Simulation summary

According to DD-r²SCAN, C on Si's site next to F on C's site in 4H-SiC in P63mc (on the hexagonal site of Si and the quasi-cubic site of C, net spin 1 μB at charge +2 and 0 μB at charge +1) (remark: may be a broken-symmetry spin state; one vibration describes it poorly; such values missed their lab check) has a Huang–Rhys factor for lattice relaxation after the charge-state change +1 → +2, evaluated in charge state +2 of 18, a ħΩ (charge +2, +2/+1 configuration coordinate) of 32 meV, a Huang–Rhys factor for lattice relaxation after the charge-state change +2 → +1, evaluated in charge state +1 of 11, a ħΩ (charge +1, +2/+1 configuration coordinate) of 41 meV and a spectral width of the emission at T = 0 K (h⁺ capture, initial q = +1) of 0.30 eV.
According to ωB97M-V/SMD//B3LYP-D4, the intermediate (IM) on the aqueous-phase pathway for Si–O bond breaking by H3PO4 in the Si(OSiH3)(OH)2-OSiH3 cluster model of SiO2 (no further explicit waters, etchant at 1 mol/L, associative path; at this point: adduct) has a bond order (Wiberg) of the Si–O linkage to the departing fragment of 0.31, an IAO atomic charge at the Si centre of 1.90 e and an IAO partial charge of the leaving oxygen atom of -0.81 e.
At the r²SCAN+rVV10//rev-vdW-DF2 level, the elementary step CH3CH2I* → CH2CH2I* + H* on Cl-covered Ru(0001) with 5.9 preadsorbed Cl atoms per nm² (1.02 nm² surface supercell) (remark: the same calculation in rev-vdW-DF2 missed its lab check on clean surfaces' barriers; the barrier may be too high, as the path starts above the reactants' lowest state) shows an activation energy from the adsorbed reactant of 1.10 eV and an activation barrier for the back reaction starting from separately adsorbed products of 0.60 eV.
At the rev-vdW-DF2//r²SCAN+rVV10 level, the reaction HF(g) → HF(surface, split or whole) on initially bare rutile GeO2(110) surface at HF coverage of 1.9 nm⁻² (surface unit cell of 1.07 nm²) (remark: not checked against measurements; sensitive to the slab's thickness) shows an integral reaction energy at this coverage, averaged from zero coverage of -1.59 eV and a mean energy change of the reaction on going from 0.9 nm⁻² to this coverage of -1.58 eV.
At the binary-encounter-Bethe (BEB) theory on G0W0 levels//ωB97X-D3(BJ) level, gaseous Bi(SiH3) (name: (silyl)bismuth) (remark: not checked against measurements) shows an electron-impact total ionization cross section (TICS) at 10 eV of 0.738 Å², an electron-impact total ionization cross section (TICS) at 12 eV of 1.91 Å², an electron-impact total ionization cross section (TICS) at 15 eV of 3.85 Å², an electron-impact total ionization cross section (TICS) at 20 eV of 6.46 Å², an electron-impact total ionization cross section (TICS) at 30 eV of 9.37 Å² and an electron-impact total ionization cross section (TICS) at 50 eV of 10.6 Å².
According to RPBE//rev-vdW-DF2, the reaction Cu(hfac)(vtms)(g) + 21/8 O3(g) → Cu(s) + vtms(g) + 5/4 CF4(g) + 7/8 CO2(g) + 23/8 CO(g) + 21/8 O2(g) + HF(g) (hfac: hexafluoroacetylacetonate, vtms: vinyltrimethylsilane, SiC5H12) (remark: this method missed its lab check, putting depositions too far uphill) has a reaction energy without zero-point or thermal corrections of -8.23 eV, a free energy change of the reaction at 200 °C, 1 bar of each gas of -12.98 eV, a free energy change of the reaction at 300 °C, 1 bar of each gas of -13.90 eV and a free energy change of the reaction at 400 °C, 1 bar of each gas of -14.82 eV.
According to PBEsol, the band of the O-H stretch of weakly hydrogen-bonded OH bonded to two Zn (one mode per cell) at the reacting site after the step O-H* + MoO2Cl2 → O-MoO2Cl* + HCl on InGaZnO4 (amorphous, surface OH: 6.9 nm⁻²) (1.2 nm² supercell) (remark: one small patch, and a learned potential made the glass; the product may have lower forms) has a mean bond length ⟨r⟩ of the stretching bonds of 0.979 Å.
According to r²SCAN-D4/SMD//B3LYP-D4, HO2⁻ oxidation of the Si–H bond in SiH2(NH2)-H in water (cluster model of H-rich nitride or polysilazane) (explicit solvation by 3 extra waters, 1 molar etchant, oxidation in more than one elementary step) (remark: this method missed its lab check) has a Gibbs energy of the fourth transition state relative to the separated reactants (H-O forms, Si-H breaks and O-O breaks, 25 °C) of 2.2 kJ/mol and a ΔG(separated reactants → product complex) at 25 °C of -440.7 kJ/mol.
At the r²SCAN+rVV10//rev-vdW-DF2 level, chd adsorbed on Mo(110) precovered with 8.0 Cl per nm² (1.12 nm² cell, chd: 1,3-cyclohexadiene) (remark: the same calculation in rev-vdW-DF2 missed its lab check on clean surfaces; it binds differently on the clean surface) shows a shift in adsorption energy vs. the clean surface (positive if weaker) of 2.60 eV.
According to DD-PBE0 on HSE06 geometries, the complex formed by niobium substituting for zirconium and the hydrogen interstitial in monoclinic zirconium oxide (charge -1, spin 1/2, about C1 symmetry, nucleus: H with 1 Nb at 1.77 Å and 1 Zr at 2.25 Å, part of the defect, 1.77 Å from the atom with the most spin) has an isotropic component of the ¹H hyperfine tensor of -39.1 MHz, a T(¹H) (A∥ = A_iso + 2T) of 8.77 MHz and a local spin population from Voronoi analysis of -0.004 electrons.
At the DD-r²SCAN level, the complex formed by a substitutional indium dopant and a lattice vacancy in diamond-cubic germanium in Fd-3m, #227 (μ_tot(q = -1) = 0 μB, μ_tot(q = -2) = 1 μB) (remark: it has rearranged away from the named sites; the spin is unsure; depends on the cell's size; such barriers missed their lab check, and real ones can be far lower) shows a classical electron-capture energy barrier from the crossing of the configuration-coordinate curves, initial charge -1 of 1.13 eV, a non-radiative electron-capture barrier by Marcus theory, starting from charge state -1 of 1.60 eV and a Marcus hole-capture barrier, q = -2 of 2.20 eV.
At the PBEsol level, a 4-atom Sn cluster on the bare RuO2(110) surface (minimum-energy surface-parallel geometry) (remark: the slab's magnetism may be an artefact) shows a shortest Sn-Sn bond length in the cluster of 2.96 Å, a d_min(O_surf) of 2.07 Å, a cluster charge by Bader (QTAIM) partitioning of 3.15 e, a m_s of the cluster (Hirshfeld, net) of 0.0 μB and a binding energy of the cluster to the surface, relative to the free cluster in the same frozen geometry (positive if bound) of 8.81 eV.
At the harmonic transition-state theory on rev-vdW-DF2 level, SiH3CH3* → SiH2CH3* + H* on NbSi2(10-12), Si-terminated, 7.8 CH3 nm⁻² precoverage (1.53 nm² surface supercell) (remark: this method missed its lab check on clean surfaces' barriers; the barrier may be far too high, as the path may not begin at the reactant's lowest pose; the surface itself rearranges; the layer rearranges into a higher form than its reference, and a lower one may exist; may include a further rebuilding of the surface; any barrier to entering the layer is left out) shows a base-10 logarithm of the reaction probability per incident gas molecule at 300 °C, if not blocked by the layer of -5.1.
According to ωB97X-D3(BJ), the transition state of the gas-phase abstraction Rh(Me-amd)(CO)2 + Cl → Rh(CH3NC(CH2)NCH3)(CO)2 + HCl (doublet path; Me-amd: N,N'-dimethylacetamidinate) has a magnitude of ν_imag of 910 1/cm, a sum of Hirshfeld charges on the atoms of the first reactant of 0.42 e and a spin density summed over the first reactant's atoms of 1.02.
According to PBE0-D3(BJ)//ωB97X-D3(BJ), the gas-phase addition Mo((CH3)3CN)2Cl2 + HCl → Mo((CH3)3CNH)((CH3)3CN)Cl3 (remark: not checked against measurements) has a ΔH‡(298 K) relative to separated reactants on the singlet surface of -0.8 kJ/mol.
According to HSE06 on r²SCAN geometries, an O atom (bonded to 3 Ga; 3.81 Å from the defect) at interstitial H (charge -1; as a hydroxyl; nearest metals Ga at 2.4 Å, Ga at 2.5 Å, Ga at 2.7 Å, Ga at 2.7 Å and Ga at 2.8 Å) in amorphous form of Ga2O3 (remark: such values missed their lab check; a learned potential made the glass; metals trap two of the electrons) has a C_Q(¹⁷O) of 5.09 MHz.
At the optB86b-vdW on r²SCAN geometries level, tin diffusion via vacancies in Al3Ni2 in P-3m1, #164 (Al sublattice, paired with V_Al, rich limits at the elemental references or the onset of spontaneous vacancy formation, other compounds not considered) (remark: the same calculation in r2SCAN missed its lab check; an upper bound; diffusion in real samples may be far faster) shows a diffusion activation energy at the equilibrium vacancy concentration under Ni-rich conditions of 2.45 eV and a diffusion activation energy at the equilibrium vacancy concentration under Al-rich conditions of 3.48 eV.
According to r2SCAN, a freestanding 1.13 nm (11-20) film of molybdenum phosphide (MoP) in P-6m2, #187 (7 atomic layers thick, top surface covered by an ordered oxygen overlayer at 5.6 atoms nm⁻², T = 300 K, current ∥ [0001], from atomic-sphere projections) (remark: magnetic here, unlike the bulk, perhaps spuriously; functionals differ widely on its moments) has a fraction of the ballistic conductance carried by the adsorbed O atoms of 1.0 %, a layer-resolved ballistic conductance fraction (layer 1 from the top, mixed Mo–P plane) of 12.3 %, a layer-resolved ballistic conductance fraction (layer 2 from the top, mixed Mo–P plane) of 14.3 %, a layer-resolved ballistic conductance fraction (layer 3 from the top, mixed Mo–P plane) of 14.1 %, a layer-resolved ballistic conductance fraction (layer 4 from the top, mixed Mo–P plane) of 14.6 % and a layer-resolved ballistic conductance fraction (layer 5 from the top, mixed Mo–P plane) of 12.3 %.
At the r2SCAN level, N_O + H near the interface of amorphous Al2O3 on amorphous InGaZnO4 (distance from interface 2 into the amorphous InGaZnO4: 2.7 Å) (remark: one site in one model; the glass itself may hold the carrier; the passivant doesn't stay bonded at the defect; a nearby site is lower; a lower state of another sort isn't counted; includes a wider rearrangement of the stack; an unsure charge correction; its depth differs with its charge; the same calculation in HSE06 missed its lab check) shows a thermodynamic charge-state transition energy (+6/+3) measured from the valence band top of amorphous InGaZnO4 of 0.70 eV.
According to DD-PBE0 on HSE06 geometries, the complex formed by strontium substituting for hafnium and tungsten substituting for hafnium in baddeleyite-type hafnium dioxide (charge +1, spin 1/2, about C1 symmetry, nucleus: Hf with 7 O at 2.04 to 2.27 Å, 3.89 Å from the atom with the most spin) (remark: this charge is never the stable one) has a local spin population from Voronoi analysis of 0.006 electrons.
At the r2SCAN level, cation–anion codoped Pca2₁ HfO2 (Al on 3.12% of cation sites, H on 1.56% of anion sites) (fully relaxed, one Hf31AlO63H SQS, uniform switching through the tetragonal P4_2/nmc structure) (remark: not checked against measurements; the tetragonal structure is distorted) shows a ferroelectric switching barrier of 74.3 meV per formula unit, a relative energy of the reversed state (initial state = 0, dopants not redistributed) of 15.2 meV per formula unit and a c-axis spontaneous polarization, half the polarization change on switching of 49.8 μC/cm2.
At the harmonic transition-state theory on rev-vdW-DF2 level, the step AlH3* + CuI* → AlH3I* + Cu* on the η2-CuAl(001) surface terminated by Al/Cu (setting b < c < a) (remark: this method missed its lab check on barriers) shows a common logarithm of the rate constant of the forward reaction in s⁻¹ per site, at 200 °C and unit coverages of 4.2, a common logarithm of the rate constant of the forward reaction in s⁻¹ per site, at 300 °C and unit coverages of 5.6, a common logarithm of the rate constant of the forward reaction in s⁻¹ per site, at 400 °C and unit coverages of 6.5 and a log10 of the reverse reaction rate per site in s⁻¹ at unit coverages and 300 °C of 9.0.
According to a mean-field microkinetic model on rev-vdW-DF2 (worse than guessing on published processes), thermal ALD of Mo5Si3 on Si-terminated Mo5Si3(110) from MoBr4, then Si2H6 (doses: 10 Pa for 2 s then 100 Pa for 10 s, with 5 s purges) (remark: this model missed its lab check; growth from the precursor alone may be false; some by-products' volatility is assumed; by-products leave only because the model's crowding weakens their binding; self-limited growth, off the film's composition; the outcome rests on a by-product's vapour pressure, which is very unsure) has a net Mo deposition per ALD cycle at 400 °C of 0.27 atoms/nm² and a net Si deposition per ALD cycle at 400 °C of 0.55 atoms/nm².
At the r2SCAN level, Si (Fd-3m) doped with 0.781 at.% substitutional Ti (3.9×10²⁰ cm⁻³) (periodic neutral impurities, r2SCAN lattice of the undoped host, spin-orbit coupling neglected) (remark: not checked against measurements) shows a ratio of free-carrier concentration in the host bands to dopant concentration of 0.00.